First-principles data

am-InGaZnO₄, O atom (bonded to 1 In and 3 Zn; 3.18 Å from the defect) at interstitial H (charge +1; as a hydroxyl; nearest metals Zn at 2.3 Å, Ga at 2.4 Å, Zn at 2.8 Å, In at 3.0 Å and Ga at 3.1 Å) by LAK on r²SCAN geometries (remark: such values missed their lab check; a learned potential made the glass; the structure isn't a minimum in HSE06; includes a lasting rearrangement of the glass) => ¹⁷O quadrupolar coupling constant C_Q 1.55 MHz